DFT results

| formula | functional | result |
|---|---|---|
| monoclinic TaON(100) on top of HfO₂(100) (Pca2₁), fit 2 | r2SCAN+rVV10 with HSE06 band edges | valence offset (film less substrate) 1.31 eV; conduction offset (film less substrate) -1.66 eV |
| monoclinic Bi₂O₃(010) on top of orthorhombic BiGaO₃(001) | r2SCAN+rVV10 with HSE06 band edges | valence offset (film less substrate) 0.438 eV; conduction offset (film less substrate) 0.557 eV |
| orthorhombic Si₂N₂O(110) on top of tetragonal MgSb₂O₆(101) | r2SCAN+rVV10 with HSE06 band edges | valence offset (film less substrate) 1.36 eV; conduction offset (film less substrate) 4.74 eV |
| cubic GaP(110) on top of orthorhombic Bi₂MoO₆(120), fit 2 | r2SCAN+rVV10 with HSE06 band edges | valence offset (film less substrate) 1.22 eV; conduction offset (film less substrate) 0.387 eV |
| Fm-3m MgSe(100) on Fm-3m LiF(100) | r2SCAN+rVV10 with HSE06 band edges | valence offset (film less substrate) 5.84 eV; conduction offset (film less substrate) -3.47 eV |
| cubic BaF₂(111) on top of monoclinic Ag₂ZnSiS₄(010) | r2SCAN+rVV10 with HSE06 band edges | valence offset (film less substrate) -3.37 eV; conduction offset (film less substrate) 2.48 eV |
| cubic BaO(100) on top of orthorhombic Bi₂Al₄O₉(001) | r2SCAN+rVV10 with HSE06 band edges | valence offset (film less substrate) 0.0815 eV; conduction offset (film less substrate) -0.551 eV |
| P2/c YTaO4(001) on C2/c Y2MoO6(010), fit 2 | r2SCAN+rVV10 with HSE06 band edges | valence offset (film less substrate) -0.408 eV; conduction offset (film less substrate) 1.89 eV |
| cubic CdO(100) on top of orthorhombic BaGeO₃(001) | r2SCAN+rVV10 with HSE06 band edges | valence offset (film less substrate) 2.08 eV; conduction offset (film less substrate) -2.54 eV |
| Fm-3m Li2Se(110) on I4mm Pb2ZrTiO6(110) [perovskite (100)] | r2SCAN+rVV10 with HSE06 band edges | valence offset (film less substrate) 1.36 eV |
| rhombohedral GeSb₂Te₄(0001) on top of rhombohedral TlBiS₂(0001) | r2SCAN+rVV10 with HSE06 band edges | valence offset (film less substrate) -0.118 eV; conduction offset (film less substrate) -0.287 eV |
| cubic BaF₂(111) on top of orthorhombic Li₂PdO₂(001) | r2SCAN+rVV10 with HSE06 band edges | valence offset (film less substrate) -4.01 eV; conduction offset (film less substrate) 1.58 eV |